Relaxed structures from a DFT study of a regular Al-O bond near the interface of Al2SiO5 on GaN(0001)

They can include metastable forms and reference structures, such as a clean host or a free molecule. Learned potentials proposed many of the starting structures, and made any amorphous part.

A reaction's end (Al30FGa75H5N75O76Si15), relaxed in r2SCAN:
277
Lattice="11.4785 0 0 -0.4415 11.47 0 0.5053 -0.5656 23.5528" pbc="T T T"
N 3.597 0.905 0.029
N 7.247 8.589 0.041
N 1.006 10.116 0.04
N 0.477 1.645 0.06
N 2.704 3.946 0.092
N 8.085 5.539 0.075
N 10.292 7.83 0.064
N 9.391 10.855 0.072
Ga 8.469 0.712 0.49
Ga 5.394 1.478 0.495
Ga 7.58 3.72 0.544
Ga 3.649 7.514 0.54
Ga 10.694 2.986 0.647
Ga 4.516 4.499 0.583
Ga 1.429 5.279 0.636
Ga 9.884 5.991 0.614
Ga 6.704 6.81 0.623
Ga 5.858 9.815 0.56
Ga 2.83 10.535 0.587
Ga 2.252 2.174 0.689
Ga 0.596 8.313 0.656
Ga 8.945 9.065 0.719
Ga -0.321 11.361 0.713
N 8.484 0.675 2.473
N 5.409 1.433 2.476
N 7.61 3.731 2.512
N 3.628 7.546 2.537
N 5.859 9.865 2.527
N 2.303 2.178 2.613
N 10.701 2.967 2.593
N 4.52 4.487 2.554
N 1.439 5.284 2.586
N 9.836 6.028 2.571
N 6.733 6.797 2.583
N 0.574 8.316 2.589
N 8.958 9.086 2.636
N 2.77 10.602 2.55
N -0.335 11.363 2.63
Ga 6.729 0.173 3.161
Ga 3.656 0.91 3.188
Ga 0.538 1.685 3.244
Ga 8.919 2.455 3.167
Ga 5.845 3.219 3.156
Ga 2.762 3.984 3.193
Ga 11.154 4.756 3.212
Ga 8.057 5.514 3.181
Ga 4.958 6.276 3.175
Ga 1.897 7.05 3.238
Ga 10.286 7.804 3.232
Ga 7.168 8.58 3.205
Ga 4.093 9.325 3.174
Ga 1.015 10.1 3.228
Ga 9.361 10.884 3.219
N 6.737 0.172 5.122
N 3.645 0.92 5.144
N 8.933 2.456 5.122
N 5.847 3.228 5.114
N 8.062 5.518 5.142
N 4.96 6.283 5.139
N 4.088 9.34 5.141
N 0.548 1.683 5.188
N 2.757 3.982 5.152
N 11.158 4.755 5.158
N 1.884 7.056 5.188
N 10.283 7.822 5.181
N 7.171 8.584 5.161
N 1 10.108 5.174
N 9.376 10.879 5.164
Ga 11.585 -0.105 5.82
Ga 8.499 0.682 5.786
Ga 5.41 1.45 5.755
Ga 2.324 2.199 5.796
Ga 10.697 2.971 5.772
Ga 7.611 3.73 5.762
Ga 4.524 4.501 5.77
Ga 1.446 5.263 5.795
Ga 9.831 6.031 5.777
Ga 6.723 6.792 5.771
Ga 3.659 7.562 5.802
Ga 0.569 8.336 5.831
Ga 8.939 9.091 5.798
Ga 5.845 9.861 5.785
Ga 2.765 10.607 5.802
N 8.517 0.684 7.734
N 5.403 1.466 7.694
N 10.704 2.978 7.715
N 7.614 3.731 7.717
N 4.515 4.509 7.73
N 1.453 5.271 7.749
N 9.845 6.037 7.721
N 6.718 6.793 7.729
N 5.841 9.871 7.743
N 11.577 -0.114 7.78
N 2.318 2.195 7.761
N 3.662 7.565 7.76
N 0.582 8.357 7.79
N 8.944 9.087 7.755
N 2.752 10.604 7.761
Ga 6.732 0.21 8.331
Ga 11.163 4.752 8.35
Ga 8.069 5.527 8.312
Ga 3.669 0.909 8.364
Ga 0.523 1.685 8.357
Ga 8.951 2.47 8.367
Ga 5.836 3.24 8.357
Ga 2.765 3.987 8.387
Ga 4.963 6.274 8.398
Ga 1.897 7.057 8.384
Ga 10.289 7.82 8.374
Ga 7.168 8.58 8.365
Ga 4.08 9.35 8.415
Ga 9.363 10.864 8.432
Ga 1.004 10.143 8.489
N 6.718 0.258 10.246
N 8.092 5.544 10.241
N 3.681 0.89 10.299
N 0.49 1.682 10.291
N 8.965 2.493 10.324
N 5.826 3.267 10.304
N 11.185 4.751 10.298
N 1.913 7.056 10.34
N 10.332 7.806 10.315
N 7.152 8.572 10.312
N 2.751 3.971 10.37
N 4.946 6.262 10.389
N 4.075 9.342 10.385
N 9.315 10.855 10.409
N 0.994 10.182 10.513
Ga 2.288 2.127 10.8
Ga 7.613 3.78 10.85
Ga 1.447 5.28 10.934
Ga 9.855 6.029 10.864
Ga 6.749 6.777 10.9
Ga 5.869 9.92 10.868
Ga 8.443 0.723 10.962
Ga 5.387 1.472 10.961
Ga 10.722 2.988 10.967
Ga 4.511 4.483 11.048
Ga 3.655 7.567 10.973
Ga 0.594 8.34 10.976
Ga 8.93 9.023 11.014
Ga 11.489 -0.037 11.09
Ga 2.818 10.65 11.171
H 9.039 8.616 12.484
O 2.27 1.589 12.553
O 5.975 10.464 12.562
O 7.553 3.808 12.699
O 9.835 5.626 12.71
O 6.901 6.392 12.685
O 8.284 1.097 12.817
O 5.321 1.892 12.807
O 11.159 3.156 12.834
O 1.223 5.55 12.828
O 0.99 8.218 12.796
O 11.053 0.431 12.886
O 4.115 4.294 12.919
O 3.549 7.341 12.956
O 3.336 10.49 12.954
Al 7.013 2.25 13.408
H 4.103 8.013 13.406
Al 11.231 4.805 13.473
Al 8.226 5.372 13.476
Al 0.749 1.851 13.576
Al 3.617 2.353 13.625
Al 9.487 0.219 13.855
Al 2.103 6.68 13.871
Si 6.412 10.082 14.028
O 8.092 10.08 13.962
F 1.943 3.258 14.1
Si 0.558 8.883 14.212
Al 6.467 7.044 14.298
O 5.799 8.607 14.368
Si 2.859 10.894 14.431
Si 4.325 4.786 14.483
O 10.502 9.007 14.463
O 1.346 10.254 14.473
O 8.193 7.09 14.63
O 3.388 1.003 14.772
O 5.588 5.663 14.846
Al 8.865 8.699 14.837
O 8.68 4.495 14.917
O 7.087 2.369 15.08
O 2.996 5.584 15.104
O 1.111 7.572 15.124
O 6.432 -0.365 15.166
O 0.559 1.463 15.221
O 4.225 3.298 15.169
O 11.184 5.225 15.246
O 9.518 0.696 15.47
O 3.537 10.314 15.867
Si 9.754 4.73 16.016
O 8.605 9.235 16.418
Al 11.545 6.723 16.48
Al 1.044 0.751 16.63
Si 6.653 2.419 16.574
Al 5.608 -0.396 16.678
Al 3.626 2.323 16.681
O 5.304 1.474 16.849
O 10.086 3.33 16.824
O 1.733 3.464 16.895
O 0.764 10.51 16.924
Al 9.464 1.349 16.999
Al 2.756 4.978 16.955
O 9.714 6.08 16.963
O 6.555 3.871 17.22
O 2.664 0.947 17.356
O 1.465 6.143 17.415
Al 2.645 10.611 17.439
O 7.757 1.607 17.543
O 11.144 8.105 17.472
Al 11.695 3.195 17.668
O 3.9 6.578 17.692
O 6.714 6.765 17.73
O 3.952 3.815 17.76
Si 8.137 9.688 17.84
O 6.519 10.105 17.765
O 11.277 1.354 17.903
Si 0.39 9.376 18.034
Al 8.434 6.715 18.232
O 2.029 9.012 18.238
O 4.205 10.773 18.244
O 9.344 -0.303 18.256
Si 5.325 6.865 18.525
Al 2.422 7.277 18.452
Al 5.509 4.032 18.597
O 8.439 8.425 18.822
O 11.308 4.08 19.114
Al 5.442 10.032 19.232
O 11.228 10.171 19.249
Al 10.728 0.125 19.268
O 8.828 5.293 19.276
O 4.973 8.27 19.289
Al 7.532 1.707 19.388
O 9.157 2.525 19.461
O 5.378 5.547 19.548
O 6.189 2.791 19.648
Si 9.768 4.07 19.652
O 7.087 0.056 19.968
O 2.074 6.919 20.055
O 10.681 0.877 20.916
O 5.36 9.994 21.092
O 1.759 -0.393 21.304
O 7.665 1.945 21.349
O 1.418 2.545 21.312
O 10.142 3.795 21.281
O 2.334 4.699 21.321
O 9.399 7.283 21.297
O 6.368 7.464 21.343
O 8.049 9.835 21.34
O 4.612 2.581 21.428
O 2.938 9.012 21.361
Al 9.438 2.127 21.53
Si 6.243 2.907 21.514
O 6.708 4.449 21.503
Al 5.681 5.844 21.502
O 0.285 5.997 21.474
Si 2.433 6.327 21.502
O 4.064 6.65 21.507
Al 4.619 8.405 21.526
O 0.247 8.621 21.451
Si 6.762 10.782 21.48
Al 0.47 4.21 21.589
Al 7.94 8.117 21.691
Al 0.835 0.966 21.756
Al 3.053 3.177 21.798
Si 1.532 9.568 21.816
Si 10.883 7.293 21.858
H 4.052 0.344 22.561
H 8.553 4.989 22.607
H 9.9 10.211 22.605
N 7.188 -0.361 23.254
N 9.475 1.921 23.428
N 6.322 2.673 23.422
N 2.325 6.503 23.374
N 11.702 4.153 23.523
N 5.485 5.696 23.531
N 4.641 8.715 23.494

A reaction's end (Al30FGa75H5N75O76Si15), relaxed in HSE06:
277
Lattice="11.4785 0 0 -0.4415 11.47 0 0.5053 -0.5656 23.5528" pbc="T T T"
N 3.578 0.914 0.037
N 7.224 8.595 0.049
N 0.46 1.653 0.074
N 2.688 3.954 0.1
N 8.064 5.542 0.086
N 10.275 7.835 0.075
N 0.986 10.125 0.052
N 9.372 10.86 0.084
Ga 8.447 0.709 0.507
Ga 5.375 1.481 0.504
Ga 3.629 7.529 0.539
Ga 10.675 2.996 0.645
Ga 7.561 3.723 0.554
Ga 4.498 4.505 0.592
Ga 1.403 5.281 0.631
Ga 9.871 5.989 0.606
Ga 6.69 6.816 0.631
Ga 5.837 9.824 0.562
Ga 2.811 10.546 0.591
Ga 2.237 2.182 0.696
Ga 0.575 8.322 0.663
Ga 8.926 9.07 0.721
Ga -0.342 11.368 0.722
N 8.464 0.68 2.484
N 5.392 1.439 2.482
N 7.592 3.735 2.518
N 3.613 7.559 2.535
N 5.841 9.876 2.528
N 2.29 2.186 2.618
N 10.684 2.974 2.591
N 4.506 4.494 2.558
N 1.423 5.29 2.582
N 9.822 6.033 2.566
N 6.718 6.807 2.584
N 0.559 8.329 2.592
N 8.941 9.094 2.636
N 2.755 10.613 2.553
N -0.35 11.371 2.636
Ga 6.709 0.18 3.168
Ga 3.642 0.918 3.195
Ga 0.524 1.695 3.242
Ga 8.905 2.461 3.167
Ga 5.828 3.222 3.159
Ga 2.746 3.993 3.189
Ga 11.139 4.762 3.206
Ga 8.042 5.522 3.173
Ga 4.942 6.286 3.168
Ga 1.882 7.058 3.227
Ga 10.27 7.812 3.222
Ga 7.151 8.591 3.201
Ga 4.076 9.337 3.175
Ga 1.003 10.112 3.232
Ga 9.346 10.891 3.22
N 6.717 0.183 5.127
N 8.92 2.462 5.121
N 5.832 3.229 5.116
N 2.746 3.99 5.145
N 8.047 5.527 5.128
N 4.948 6.293 5.127
N 4.073 9.356 5.14
N 3.635 0.93 5.152
N 0.54 1.693 5.184
N 11.145 4.761 5.151
N 1.872 7.067 5.172
N 10.27 7.835 5.167
N 7.157 8.598 5.152
N 0.993 10.124 5.177
N 9.365 10.892 5.163
Ga 7.596 3.74 5.747
Ga 11.575 -0.091 5.817
Ga 8.48 0.688 5.781
Ga 5.394 1.456 5.774
Ga 2.314 2.209 5.792
Ga 10.685 2.974 5.763
Ga 4.514 4.511 5.757
Ga 1.437 5.275 5.773
Ga 9.816 6.043 5.752
Ga 6.712 6.804 5.755
Ga 3.647 7.573 5.785
Ga 0.558 8.348 5.812
Ga 8.926 9.103 5.784
Ga 5.83 9.87 5.783
Ga 2.756 10.622 5.818
N 8.492 0.686 7.726
N 5.386 1.47 7.724
N 10.694 2.976 7.708
N 7.599 3.744 7.696
N 4.512 4.519 7.71
N 1.448 5.286 7.722
N 9.832 6.053 7.69
N 6.713 6.808 7.705
N 3.654 7.578 7.733
N 8.936 9.104 7.736
N 5.83 9.877 7.738
N 11.572 -0.095 7.777
N 2.313 2.211 7.756
N 0.575 8.372 7.766
N 2.75 10.627 7.787
Ga 6.717 0.202 8.345
Ga 8.926 2.476 8.335
Ga 11.15 4.766 8.291
Ga 8.059 5.54 8.285
Ga 10.281 7.836 8.34
Ga 7.164 8.591 8.348
Ga 3.644 0.938 8.405
Ga 0.531 1.699 8.36
Ga 5.83 3.257 8.351
Ga 2.763 4.005 8.357
Ga 4.955 6.29 8.374
Ga 1.895 7.076 8.356
Ga 4.077 9.344 8.419
Ga 9.355 10.88 8.412
Ga 0.991 10.149 8.473
N 11.173 4.764 10.225
N 8.094 5.555 10.21
N 6.705 0.236 10.273
N 0.517 1.701 10.305
N 8.925 2.494 10.279
N 5.823 3.285 10.303
N 2.753 4.015 10.334
N 4.957 6.272 10.332
N 1.908 7.075 10.303
N 10.328 7.828 10.274
N 7.162 8.583 10.288
N 3.642 0.948 10.377
N 4.08 9.324 10.375
N 9.318 10.88 10.384
N 0.984 10.185 10.504
Ga 7.613 3.807 10.839
Ga 1.422 5.307 10.811
Ga 9.864 6.048 10.813
Ga 8.443 0.729 10.946
Ga 5.41 1.49 10.939
Ga 2.273 2.218 10.886
Ga 10.682 3.006 10.879
Ga 6.743 6.788 10.856
Ga 0.591 8.336 10.937
Ga 5.861 9.893 10.902
Ga 4.509 4.527 11.016
Ga 8.933 9.039 10.981
Ga 11.486 -0.02 11.066
Ga 3.667 7.54 11.064
Ga 2.825 10.626 11.104
H 9.107 8.708 12.469
O 9.886 5.728 12.636
O 6.891 6.415 12.639
O 6.07 10.281 12.625
O 10.938 3.134 12.694
O 7.617 3.858 12.698
O 8.324 1.081 12.817
O 5.471 1.881 12.799
O 2.223 2.21 12.759
O 3.633 7.129 12.849
O 0.993 8.113 12.774
O 11.078 0.441 12.874
O 4.142 4.226 12.906
O 1.278 5.408 12.852
O 3.347 10.603 12.869
H 1.724 4.592 13.141
Al 7.141 2.292 13.421
Al 8.293 5.463 13.429
Al 0.573 1.978 13.598
Al 3.873 2.307 13.586
Al 10.912 4.663 13.697
Al 9.537 0.209 13.844
Al 2.238 6.776 13.769
O 8.226 10.072 14.022
Si 6.54 10.059 14.11
Al 6.422 7.039 14.246
Si 0.632 8.878 14.17
Si 4.311 4.809 14.446
O 1.362 10.281 14.358
Si 2.882 10.904 14.366
F 0.716 3.694 14.511
O 8.197 6.995 14.558
O 10.595 8.808 14.553
O 3.502 0.996 14.69
O 9.221 4.46 14.657
O 6.045 8.634 14.662
O 5.606 5.622 14.825
Al 8.91 8.591 14.875
O 0.761 1.333 15.145
O 7.163 2.513 15.092
O 4.121 3.305 15.127
O 2.976 5.559 15.076
O 1.433 7.734 15.1
O 6.545 -0.296 15.167
O 9.615 0.793 15.431
O 11.122 5.724 15.368
O 3.562 10.332 15.809
Si 9.789 4.983 16.085
Al 0.396 6.953 16.356
O 8.635 9.206 16.436
Al 5.637 -0.39 16.63
Si 6.728 2.444 16.59
Al 1.086 0.827 16.665
Al 3.69 2.346 16.689
O 5.364 1.506 16.808
O 10.198 3.652 16.916
O 0.811 10.564 16.918
Al 9.445 1.083 17.049
O 1.746 3.486 17.009
Al 2.784 4.997 16.978
O 9.212 6.155 16.956
O 2.728 0.978 17.339
O 6.631 3.87 17.28
O 1.525 6.191 17.445
O 11.196 8.138 17.414
Al 2.678 10.63 17.382
O 7.8 1.582 17.553
O 4.02 3.841 17.716
O 3.887 6.575 17.736
Al 11.684 3.303 17.754
O 6.622 6.775 17.843
O 6.53 10.073 17.776
O 11.234 1.379 17.887
Si 8.124 9.61 17.853
Si 0.425 9.413 18.007
O 9.373 -0.363 18.248
O 2.055 9.038 18.218
O 4.236 10.784 18.189
Al 8.31 6.674 18.343
Al 2.452 7.317 18.51
Al 5.539 4.053 18.617
Si 5.253 6.866 18.622
O 8.397 8.401 18.881
Al 5.433 10.038 19.227
O 11.248 10.184 19.224
Al 10.743 0.127 19.293
O 11.341 4.048 19.308
O 4.873 8.284 19.35
Al 7.523 1.72 19.419
O 8.823 5.293 19.39
O 9.147 2.521 19.508
O 5.306 5.529 19.613
O 6.173 2.789 19.665
Si 9.748 4.063 19.726
O 7.099 0.056 19.966
O 2.055 6.954 20.096
O 10.67 0.877 20.929
O 5.352 10.011 21.084
O 1.721 -0.388 21.317
O 1.417 2.543 21.32
O 2.318 4.706 21.32
O 9.386 7.305 21.323
O 6.348 7.461 21.342
O 7.632 1.936 21.37
O 4.592 2.581 21.441
O 10.086 3.786 21.355
O 2.921 9.052 21.378
O 8.032 9.841 21.361
Si 6.217 2.909 21.541
Al 0.445 4.206 21.535
O 6.673 4.449 21.526
Al 5.648 5.847 21.547
O 0.277 6.008 21.492
Si 2.401 6.331 21.532
O 4.034 6.667 21.542
Al 4.591 8.422 21.521
O 0.231 8.63 21.468
Si 6.751 10.791 21.486
Al 9.41 2.118 21.558
Al 7.917 8.122 21.704
Al 0.822 0.978 21.778
Al 3.037 3.188 21.81
Si 1.51 9.58 21.833
Si 10.87 7.301 21.874
H 4.035 0.357 22.572
H 8.531 4.984 22.621
H 9.878 10.219 22.62
N 7.168 -0.356 23.26
N 9.45 1.913 23.448
N 6.302 2.677 23.437
N 2.302 6.508 23.388
N 11.686 4.155 23.51
N 5.466 5.705 23.55
N 4.621 8.729 23.496

A reaction's end (Al30FGa75H5N75O76Si15), relaxed in HSE06:
277
Lattice="11.4785 0 0 -0.4415 11.47 0 0.5053 -0.5656 23.5528" pbc="T T T"
N 3.577 0.918 0.04
N 0.456 1.657 0.072
N 2.682 3.957 0.096
N 8.059 5.544 0.094
N 10.274 7.839 0.078
N 7.226 8.59 0.063
N 0.987 10.129 0.051
N 9.37 10.862 0.089
Ga 8.449 0.717 0.505
Ga 5.374 1.484 0.503
Ga 3.624 7.524 0.538
Ga 10.673 3.001 0.647
Ga 7.557 3.723 0.554
Ga 4.494 4.506 0.588
Ga 1.405 5.293 0.63
Ga 9.862 5.996 0.619
Ga 6.678 6.813 0.637
Ga 5.838 9.823 0.568
Ga 2.809 10.548 0.597
Ga 2.232 2.186 0.696
Ga 0.58 8.323 0.662
Ga 8.926 9.072 0.733
Ga -0.343 11.372 0.723
N 8.459 0.682 2.486
N 5.386 1.439 2.485
N 7.585 3.733 2.522
N 3.604 7.554 2.537
N 5.836 9.874 2.532
N 2.28 2.187 2.619
N 10.676 2.976 2.595
N 4.498 4.492 2.559
N 1.415 5.29 2.584
N 9.814 6.033 2.576
N 6.708 6.803 2.592
N 0.551 8.326 2.595
N 8.934 9.093 2.647
N 2.747 10.612 2.558
N -0.358 11.372 2.639
Ga 6.703 0.18 3.172
Ga 3.633 0.919 3.196
Ga 0.515 1.696 3.248
Ga 8.897 2.462 3.175
Ga 5.82 3.224 3.167
Ga 2.738 3.993 3.196
Ga 11.132 4.763 3.216
Ga 8.034 5.519 3.183
Ga 4.931 6.282 3.178
Ga 1.873 7.055 3.236
Ga 10.263 7.809 3.235
Ga 7.142 8.587 3.209
Ga 4.069 9.333 3.176
Ga 0.993 10.109 3.235
Ga 9.337 10.892 3.227
N 6.708 0.177 5.133
N 8.909 2.46 5.132
N 5.822 3.23 5.129
N 8.037 5.522 5.141
N 4.934 6.287 5.139
N 4.061 9.348 5.139
N 3.619 0.929 5.153
N 0.524 1.693 5.193
N 2.732 3.986 5.155
N 11.133 4.758 5.162
N 1.857 7.058 5.183
N 10.255 7.825 5.182
N 7.142 8.591 5.161
N 0.975 10.117 5.18
N 9.348 10.888 5.172
Ga 11.559 -0.095 5.821
Ga 8.467 0.687 5.795
Ga 5.381 1.451 5.771
Ga 2.298 2.207 5.804
Ga 10.673 2.975 5.781
Ga 7.588 3.736 5.765
Ga 4.495 4.507 5.776
Ga 1.422 5.266 5.796
Ga 9.805 6.033 5.778
Ga 6.699 6.797 5.764
Ga 3.631 7.569 5.794
Ga 0.543 8.34 5.825
Ga 8.91 9.096 5.792
Ga 5.814 9.864 5.792
Ga 2.743 10.615 5.809
N 8.476 0.689 7.747
N 5.372 1.46 7.716
N 10.679 2.979 7.729
N 7.595 3.738 7.721
N 4.487 4.513 7.738
N 1.427 5.267 7.747
N 9.816 6.035 7.724
N 6.697 6.797 7.716
N 3.63 7.573 7.738
N 8.911 9.092 7.745
N 11.546 -0.1 7.78
N 2.289 2.202 7.773
N 0.553 8.358 7.777
N 5.806 9.868 7.751
N 2.732 10.615 7.767
Ga 5.818 3.243 8.341
Ga 8.037 5.537 8.318
Ga 6.696 0.195 8.35
Ga 3.628 0.918 8.389
Ga 0.501 1.693 8.372
Ga 8.925 2.474 8.372
Ga 2.735 3.99 8.401
Ga 11.14 4.757 8.353
Ga 4.934 6.298 8.384
Ga 1.876 7.057 8.379
Ga 10.258 7.824 8.354
Ga 7.138 8.58 8.359
Ga 4.043 9.337 8.435
Ga 9.331 10.866 8.416
Ga 0.978 10.146 8.461
N 6.681 0.229 10.281
N 3.632 0.91 10.338
N 0.466 1.686 10.32
N 8.941 2.493 10.338
N 5.821 3.262 10.286
N 11.16 4.753 10.304
N 8.055 5.556 10.258
N 4.931 6.288 10.339
N 1.879 7.053 10.306
N 10.287 7.811 10.288
N 7.123 8.57 10.304
N 2.725 3.972 10.406
N 4.032 9.32 10.394
N 9.279 10.854 10.392
N 0.965 10.192 10.464
Ga 5.364 1.478 10.924
Ga 2.248 2.135 10.895
Ga 7.598 3.788 10.858
Ga 4.5 4.512 10.943
Ga 9.83 6.038 10.851
Ga 6.707 6.795 10.901
Ga 0.563 8.34 10.909
Ga 5.814 9.884 10.893
Ga 11.459 -0.065 11.033
Ga 8.415 0.717 10.954
Ga 10.701 3.003 10.971
Ga 1.42 5.309 10.964
Ga 8.895 9.019 10.995
Ga 3.606 7.541 11.106
Ga 2.785 10.625 11.156
H 8.995 8.62 12.476
O 5.983 10.231 12.625
O 2.137 1.513 12.655
O 7.565 3.826 12.714
O 9.791 5.623 12.69
O 6.782 6.376 12.748
O 0.919 8.312 12.691
O 8.233 1.078 12.816
O 5.32 1.898 12.784
H 5.681 5.385 12.808
O 1.14 5.546 12.842
O 10.963 0.349 12.875
O 11.177 3.138 12.87
O 4.887 4.753 12.858
O 3.518 7.17 12.889
O 3.323 10.598 12.934
F 2.92 3.658 13.218
Al 7.014 2.272 13.414
Al 0.562 1.659 13.51
Al 11.162 4.816 13.486
Al 8.224 5.411 13.526
Al 3.677 2.125 13.605
Al 2.213 6.587 13.829
Al 9.418 0.212 13.87
O 8.141 10.088 13.996
Si 6.46 10.05 14.107
Si 0.583 8.822 14.159
Al 6.427 7.049 14.44
Si 2.877 10.819 14.449
Si 4.411 4.758 14.492
O 10.536 8.876 14.502
O 1.376 10.179 14.508
O 8.2 7.047 14.591
O 5.989 8.647 14.726
O 3.435 0.929 14.84
Al 8.882 8.656 14.833
O 8.75 4.494 14.92
O 1.188 7.514 15.02
O 6.489 -0.285 15.143
O 7.18 2.38 15.082
O 4.337 3.214 15.065
O 3.028 5.458 15.096
O 5.609 5.658 15.054
O 0.793 1.68 15.177
O 11.189 5.261 15.254
O 9.695 0.787 15.434
O 3.601 10.284 15.875
Si 9.782 4.778 16.052
Al 0.127 6.782 16.399
O 8.627 9.232 16.402
Al 1.175 0.955 16.637
Al 3.843 2.287 16.624
Si 6.773 2.418 16.584
Al 5.242 11.038 16.663
O 5.441 1.455 16.854
O 10.098 3.41 16.907
O 0.848 10.687 16.942
Al 9.546 1.322 17.009
O 1.654 3.552 16.987
Al 2.753 4.981 16.955
O 9.726 6.136 16.976
O 6.638 3.854 17.243
O 11.218 8.217 17.316
O 2.795 1.046 17.368
O 1.487 6.202 17.383
Al 2.707 10.676 17.429
O 7.859 1.611 17.559
O 4.016 3.812 17.649
O 3.907 6.583 17.702
Al 11.662 3.287 17.787
O 6.731 6.773 17.755
Si 8.186 9.69 17.825
O 6.572 10.118 17.765
O 11.315 1.416 17.909
Si 0.447 9.463 17.949
O 9.416 -0.3 18.214
Al 8.448 6.734 18.239
O 2.066 9.063 18.181
O 4.267 10.794 18.231
Al 2.435 7.321 18.432
Si 5.329 6.868 18.528
Al 5.537 4.037 18.574
O 8.486 8.441 18.813
Al 5.48 10.031 19.228
O 11.272 10.182 19.205
Al 10.779 0.134 19.262
O 11.303 4.113 19.271
O 8.825 5.325 19.295
O 4.992 8.28 19.276
Al 7.538 1.717 19.411
O 9.147 2.561 19.527
O 5.369 5.541 19.537
O 6.177 2.784 19.643
Si 9.731 4.107 19.729
O 7.129 0.049 19.976
O 2.067 6.953 20.035
O 10.679 0.893 20.907
O 5.359 10.001 21.084
O 1.736 -0.378 21.32
O 1.403 2.56 21.323
O 2.313 4.717 21.309
O 9.388 7.286 21.323
O 7.633 1.949 21.364
O 4.59 2.607 21.426
O 10.083 3.833 21.353
O 6.347 7.466 21.359
O 2.919 9.032 21.376
O 8.036 9.819 21.369
Al 9.415 2.139 21.539
Si 6.219 2.916 21.523
O 6.677 4.456 21.505
Al 5.649 5.851 21.513
O 0.307 6.037 21.49
Si 2.392 6.348 21.488
O 4.035 6.665 21.501
Al 4.599 8.42 21.539
O 0.223 8.647 21.471
Si 6.761 10.778 21.492
Al 0.447 4.229 21.564
Al 7.921 8.106 21.723
Al 0.82 0.985 21.772
Al 3.032 3.201 21.804
Si 1.513 9.586 21.831
Si 10.873 7.314 21.878
H 4.031 0.357 22.574
H 8.528 4.989 22.629
H 9.875 10.216 22.625
N 7.171 -0.356 23.262
N 9.452 1.922 23.437
N 6.299 2.681 23.429
N 2.307 6.517 23.373
N 11.682 4.167 23.518
N 5.46 5.704 23.537
N 4.621 8.729 23.502
